First-principles data

DFT-r2SCAN run on TiRh5 (Cmmm, No. 65) (remark: metallic, and in good metals electrons carry most of the heat) finished: B/G = 1.87, speed of longitudinal sound waves = 6.29 km s⁻¹, transverse sound velocity = 3.52 km s⁻¹, average acoustic velocity = 3.91 km s⁻¹, θ_D = 485 K, κ_L,min = 1.3 W/mK
DFT-r2SCAN run on YBiCu2O2Se2 (P4mm, No. 99) finished: B/G = 2.36, speed of longitudinal sound waves = 4.26 km s⁻¹, transverse sound velocity = 2.22 km s⁻¹, average acoustic velocity = 2.48 km s⁻¹, θ_D = 288 K, κ_L,min = 0.74 W/mK
DFT-r2SCAN run on Zr6MnIn2 (P-62m, No. 189) (remark: metallic, and in good metals electrons carry most of the heat) finished: B/G = 2.09, speed of longitudinal sound waves = 4.57 km s⁻¹, transverse sound velocity = 2.47 km s⁻¹, average acoustic velocity = 2.75 km s⁻¹, θ_D = 292 K, κ_L,min = 0.67 W/mK
DFT-r2SCAN run on BaAg2TiS4 (I222, No. 23) finished: B/G = 2.79, speed of longitudinal sound waves = 3.65 km s⁻¹, transverse sound velocity = 1.80 km s⁻¹, average acoustic velocity = 2.02 km s⁻¹, θ_D = 208 K, κ_L,min = 0.48 W/mK
DFT-r2SCAN run on NaSr3TaO6 (R-3c, No. 167) finished: B/G = 1.76, speed of longitudinal sound waves = 5.53 km s⁻¹, transverse sound velocity = 3.14 km s⁻¹, average acoustic velocity = 3.50 km s⁻¹, θ_D = 426 K, κ_L,min = 1.1 W/mK
r²SCAN+rVV10 run on Bi4As3Se (Pm, No. 6) (remark: metallic, and in good metals electrons carry most of the heat) finished: B/G = 2.74, speed of longitudinal sound waves = 2.85 km s⁻¹, transverse sound velocity = 1.41 km s⁻¹, average acoustic velocity = 1.59 km s⁻¹, θ_D = 156 K, κ_L,min = 0.35 W/mK
DFT-r2SCAN run on CrAgAl2 (P4/mmm) (remark: metallic, and in good metals electrons carry most of the heat) finished: B/G = 1.76, speed of longitudinal sound waves = 5.84 km s⁻¹, transverse sound velocity = 3.32 km s⁻¹, average acoustic velocity = 3.69 km s⁻¹, θ_D = 445 K, κ_L,min = 1.1 W/mK
DFT-r2SCAN run on HfZr3Co2 (Fmm2, No. 42) (remark: metallic, and in good metals electrons carry most of the heat) finished: B/G = 3.48, speed of longitudinal sound waves = 4.30 km s⁻¹, transverse sound velocity = 1.96 km s⁻¹, average acoustic velocity = 2.21 km s⁻¹, θ_D = 249 K, κ_L,min = 0.65 W/mK
DFT-r2SCAN run on Ta3W2Fe (P4/mmm, No. 123) (remark: metallic, and in good metals electrons carry most of the heat) finished: B/G = 2.70, speed of longitudinal sound waves = 4.61 km s⁻¹, transverse sound velocity = 2.29 km s⁻¹, average acoustic velocity = 2.58 km s⁻¹, θ_D = 304 K, κ_L,min = 0.80 W/mK
r²SCAN+rVV10 run on BiIn2Se4 (I4/m, No. 87) finished: B/G = 1.51, speed of longitudinal sound waves = 2.64 km s⁻¹, transverse sound velocity = 1.57 km s⁻¹, average acoustic velocity = 1.74 km s⁻¹, θ_D = 167 K, κ_L,min = 0.34 W/mK
DFT-r2SCAN run on V6Cr2Ga (C2/m, No. 12) (remark: metallic, and in good metals electrons carry most of the heat) finished: B/G = 1.89, speed of longitudinal sound waves = 5.58 km s⁻¹, transverse sound velocity = 3.11 km s⁻¹, average acoustic velocity = 3.47 km s⁻¹, θ_D = 435 K, κ_L,min = 1.2 W/mK
DFT-r2SCAN run on Ta6Mn5Fe (Immm, No. 71) (remark: metallic, and in good metals electrons carry most of the heat) finished: B/G = 2.14, speed of longitudinal sound waves = 5.36 km s⁻¹, transverse sound velocity = 2.88 km s⁻¹, average acoustic velocity = 3.21 km s⁻¹, θ_D = 396 K, κ_L,min = 1.1 W/mK